* AgBeAs (P6$_{3}$/mmc, hexagonal): BEEF-vdW (remark: without LO-TO splitting) top zone-centre optical mode 575 cm^-1
* In$_{2}$AlGaPAs$_{3}$ (Cm, monoclinic): SevenNet-0+D3(BJ) (machine-learned potential) (remark: without LO-TO splitting) top zone-centre optical mode 371 cm^-1